Calculations on a 2-atom Co cluster on β-Si3N4(0001) with 6.0 Si-H and 6.0 NH per nm² (lowest-energy isomer located, incl. any surface reaction) with r²SCAN+rVV10 (remark: it reacts with the surface, and a lower structure may well be missing) yield a closest Co···Co contact within the cluster of 2.21 Å, a closest contact with a surface H atom of 1.53 Å, a net Bader charge of the cluster of 0.42 e, a ms of the cluster (Hirshfeld, net) of 2.2 μ_B and a binding energy of the cluster to the surface, relative to the free cluster in the same frozen geometry (positive if bound) of 2.78 eV.